Crystal & System & Method & Remark & Transition-state Si-O distance of the reacting pairs, shorter of the two [Å] & Longer of the two Si-O distances involved in the reaction at the transition state [Å] & TS bond length of the reacting Mo–O pair [Å] \\
\hline
amorphous SiO$_{2}$ with 4.1 OH/nm² & reaction O-[C2H6ClSi]* + MoO2Cl2 → O-MoOCl2(O[C2H6ClSi])* at a full inhibitor layer of dichlorodimethylsilane (bound by SiMe2Cl2 + H* → SiC2H6Cl* + HCl; 2.8 per nm²), less one molecule per cell,, surface cell area 1.45 nm² & r²SCAN+rVV10 & an unconfirmed saddle; one patch of a glass that a learned potential made; the slab has a lower form & 1.84 & 1.98 & 2.18 \\